A sheet of Ge2ZrF8 [C2/m] (2 layers) was studied in r²SCAN+rVV10, where its E$_{vac}$ − E$_{CBM}$ equals 2.42 eV. Within HSE, CdHgO$_2$(11$\bar{2}$0) surface [R$\bar{3}$m] (5.2 Å thin film) is found to have an E$_{vac}$ − E$_{CBM}$ of 3.75 eV. Within HSE, Cs$_2$AgCuO$_4$(010) surface [Amm2] (5.2 Å thin film) is found to have an E$_{vac}$ − E$_{CBM}$ of 1.25 eV. SrS$_3$(100) surface [P$\bar{4}$2$_1$m] (13.3 Å thin film) was studied in HSE, where its E$_{vac}$ − E$_{CBM}$ equals 3.42 eV. Cd$_2$Zn$_2$S$_3$Te(11$\bar{2}$0) surface [R3m] (10.1 Å thin film) was studied in HSE, where its E$_{vac}$ − E$_{CBM}$ equals 3.65 eV. HgZn$_3$S$_3$Te(11$\bar{2}$0) surface [P3m1] (4.0 Å thin film) was studied in EV93, where its E$_{vac}$ − E$_{CBM}$ equals 3.04 eV. The (010) surface of Sc4S5Se [C2/m] (3.7 Å film) was studied in r²SCAN, where its E$_{vac}$ − E$_{CBM}$ equals 4.38 eV. A thin (110)-oriented layer of FrTlCl$_3$ (~8 Å thick, outermost Cl replaced by Br) was studied in r²SCAN, where its E$_{vac}$ − E$_{CBM}$ equals 4.63 eV. The (100) surface of Zn3S2Te [Imm2] (9.9 Å film) was studied in HSE, where its E$_{vac}$ − E$_{CBM}$ equals 3.20 eV. Within r²SCAN, the (11-20) surface of Sr2Zn2GeSn [P-6m2] (8.9 Å film) is found to have an E$_{vac}$ − E$_{CBM}$ of 3.13 eV. Within HSE, CaSnO$_3$(110) surface [Cmcm] (9.0 Å thin film) is found to have an E$_{vac}$ − E$_{CBM}$ of 3.49 eV. Within GGA-PBEsol, In$_2$PSb(100) surface [C2] (4.4 Å thin film) is found to have an E$_{vac}$ − E$_{CBM}$ of 3.67 eV. AgInSeTe(010) surface [Cc] (4.4 Å thin film) was studied in TASK, where its E$_{vac}$ − E$_{CBM}$ equals 3.26 eV. Within HSE, Rb$_2$NaIrCl$_6$(11$\bar{2}$0) surface [P$\bar{3}$m1] (14.0 Å thin film) is found to have an E$_{vac}$ − E$_{CBM}$ of 2.94 eV. Within optB88-vdW, the (110) surface of Hg2SeTe [Pmn21] (12.0 Å film) (remark: doubtful: the cells may differ in a second way, such as a distortion that only some of them made, so their differences needn't come from the stated change) is found to have an E$_{vac}$ − E$_{CBM}$ of 4.11 eV. Within GGA-PBEsol, In$_5$P$_4$Sb(010) surface [Cm] (6.4 Å thin film) is found to have an E$_{vac}$ − E$_{CBM}$ of 4.63 eV. A neutral S vacancy in a sheet of GeS (32-atom cell) was studied in r²SCAN (remark: doubtful), where its E$_{vac}$ − E$_{CBM}$ equals 4.51 eV. A neutral selenium vacancy defect (VSe) (4-fold site) in a sheet of AgBSe$_2$ (32-site supercell) was studied in GGA-PBEsol (remark: doubtful), where its E$_{vac}$ − E$_{CBM}$ equals 4.28 eV. The (110) surface of Ba2MgSeO6 [Fm-3m] (11.2 Å film) was studied in HSE, where its E$_{vac}$ − E$_{CBM}$ equals 3.67 eV. Within LDA, a sheet of SrHI [P4/nmm] (1 layer) is found to have an E$_{vac}$ − E$_{CBM}$ of 2.86 eV. Rb$_2$PdF$_3$Br(110) surface [Amm2] (5.4 Å thin film) was studied in HSE (remark: doubtful: the cells may differ in a second way, such as a distortion that only some of them made, so their differences needn't come from the stated change), where its E$_{vac}$ − E$_{CBM}$ equals 2.67 eV. The (11-20) face of Li2KAsBr6 [R-3] (13.4 Å thick) was studied in HSE, where its E$_{vac}$ − E$_{CBM}$ equals 3.69 eV. Within r²SCAN, BaVNiP$_2$(100) surface [I$\bar{4}$m2] (3.9 Å thin film) is found to have an E$_{vac}$ − E$_{CBM}$ of 3.81 eV. The (001) surface of low cristobalite (SiO$_2$) (10.6 Å thin film) was studied in HSE, where its E$_{vac}$ − E$_{CBM}$ equals 3.76 eV. Experimentally, SiO2 (amorphous) has an electron affinity of 0.9 eV (300 K, approximate).